First-principles data

GaAl2P3 (space group Cmc2_1, no. 36); r²SCAN; lattice constant a 3.859 Å; lattice constant b 20.05 Å; lattice constant c 6.350 Å; density 2.929 g/cm³; mean distance to the nearest neighbour 2.366 Å
ScRhZn4 (space group F-43m); AM05; volume 14.1 Å³ per atom
KCdSbCl6 (space group P312, no. 149); optPBE-vdW (remark: doubtful); hole mass (harmonic mean over directions) 3.552 m_e
Pt2NiGa (space group P4/mmm, no. 123); DFT-LDA; density of states within about 0.2 eV of the Fermi level 0.921 states/eV per atom; mean Fermi velocity 2.813 10⁵ m/s; largest spin moment on one atom 0.001 μB
NbTe2 (space group R3m); r²SCAN+D3(BJ); density of states within about 0.2 eV of the Fermi level 0.925 states/eV per atom; mean Fermi velocity 2.618 10⁵ m/s
iron monosilicide (FeSi) (space group Pm-3m, no. 221); GGA-PBEsol (remark: doubtful: the average over energy may be far from the value at the Fermi level itself, and can even change the other way); density of states within about 0.2 eV of the Fermi level 0.353 states/eV per atom
Zr2RhGe (space group P2_1/m, no. 11); SevenNet-0 (machine-learned potential); lowest optical phonon at the zone centre (negative if imaginary) 55.70 cm⁻¹
Zn5Se4Te (space group R3m, no. 160); HSE; computed band gap 1.47 eV
MgCuZn2 (space group P4/mmm, no. 123); GGA-PBEsol; resistivity times mean free path, ρλ (mean over directions) 9.860 10⁻¹⁶ Ω m²; resistivity times mean free path, ρλ (in the basal plane) 9.612 10⁻¹⁶ Ω m²; resistivity times mean free path, ρλ (along c) 10.39 10⁻¹⁶ Ω m²; Poisson's ratio (Hill average) 0.316; longitudinal speed of sound in a polycrystal 4.490 km/s; transverse speed of sound in a polycrystal 2.329 km/s
Sr4PBiO (space group I4mm, no. 107); r²SCAN+D3(BJ)-ATM; volume 29.0 Å³ per atom
ScMgAu2 (space group P4/mmm); PET-OMat-S (machine-learned potential); formation energy -0.74 eV per atom
Cs2ZnCl2Br2 (space group I4/mmm, no. 139); r²SCAN; computed smallest direct gap 3.611 eV
PbCdSnS3 (space group P3m1, no. 156); GGA-PBEsol; volume 23.0 Å³ per atom
magnesium germanium nitride (MgGeN2) (space group P3m1, no. 156), -1% strain applied along the [0001] axis; r²SCAN; lattice constant a 3.215 Å; lattice constant c 5.299 Å; density 4.375 g/cm³; mean distance to the nearest neighbour 1.871 Å; shortest distance from N to its first shell of neighbours 1.755 Å; longest distance from N to its first shell of neighbours 2.127 Å; vs observed: unstrained MgGeN2 (Pna21): density = 4.41 g/cm³ (X-ray density, X-ray powder diffraction)
monoclinic copper germanium sulfide (space group Cc, no. 9), +0.8% strain applied along the [001] axis; r²SCAN; lattice constant a 6.427 Å; lattice constant b 11.18 Å; lattice constant c 6.495 Å; density 4.466 g/cm³; mean distance to the nearest neighbour 2.249 Å; shortest distance from Cu to its first shell of neighbours 2.278 Å; vs observed: Cu2GeS3 (Cc): a = 5.3 Å (on the paper's own axes); unstrained Cu2GeS3 (Cc): density = 4.36 g/cm³
Mn4BC (space group I422, no. 97); HSE; volume 8.2 Å³ per atom
Ti2AlCu (space group P4/mmm), on the lattice of Ti2AlAg; r²SCAN (remark: without LO-TO splitting); highest zone-center phonon 331 cm⁻¹
AsFCl2 (space group Cm, no. 8); rVV10; lowest optical phonon at the zone centre (negative if imaginary) 63.83 cm⁻¹
Ag2Pt5Cu (space group I4/mmm, no. 139); EAM (force field); lowest optical phonon at the zone centre (negative if imaginary) 65.27 cm⁻¹
Hf2GeN4 (space group I-42d), -2.4% uniaxial strain along [001]; r²SCAN+D3(BJ)-ATM+SOC; energy relative to the unstrained cell 6.248 meV/atom; uniaxial stress, positive in tension -6.749 GPa
TiRh2Ga (space group I4/mmm); HSE; elastic constant C13 175.6 GPa; elastic constant C33 321.6 GPa; elastic constant C44 114.4 GPa; Poisson's ratio (Hill average) 0.297; longitudinal speed of sound in a polycrystal 6.135 km/s; transverse speed of sound in a polycrystal 3.297 km/s
RbAlSi (space group P-6m2, no. 187); GGA-PBEsol; computed band gap 0.31 eV
CuPd3 (space group I4/mmm, no. 139); HSE (remark: without LO-TO splitting); highest zone-center phonon 220 cm⁻¹
Sr2TeH2 (space group I4/mmm, no. 139); LDA (VWN); hole mass (harmonic mean over directions) 0.620 m_e
PbSc2S4 (space group R-3m, no. 166); r²SCAN+rVV10+SOC; hole mass (harmonic mean over directions) 0.975 m_e
NiAs-type chromium monotelluride; HSE; lowest optical phonon at the zone centre (negative if imaginary) 50.21 cm⁻¹
Pt2GeSi (space group Pmn2_1, no. 31); MS0; formation energy -0.59 eV per atom
WRuCoNi (space group Pmmm, no. 47), ε_biax = +1% in the (001) plane; WC; magnetic moment 0.17 μB per atom
RbCsAgAu3P2 (space group Cm, no. 8); r²SCAN; hole mass (harmonic mean over directions) 0.373 m_e; highest zone-centre vibration of the computed cell 437.8 cm⁻¹; energy of mixing from RbCsAu4P2 and RbCsAg4P2 in the I-4m2 structure -4.176 meV/atom
GaAlB2N4 (space group R3m, no. 160), ε_biax = -1% in the (0001) plane; PET-MAD-S 1.6 (machine-learned potential); volume 8.2 Å³ per atom
Cu5Sn (space group C2/m); N12; density of states within about 0.4 eV of the Fermi level 0.275 states/eV per atom
TaV2Pd9 (space group P-3m1, no. 164); BLYP (remark: doubtful: it includes the strain energy of another functional's geometry); energy of mixing from VPd3 and TaPd3 in the Pm-3m structure -59.71 meV/atom